Calculated properties

formula & symmetry & method & formation enthalpy [eV/atom] \\
\hline
Be$_3$Cd$_2$Se$_5$ & No. 119 & MACE-MPA-0 (machine-learned potential) & -0.66 \\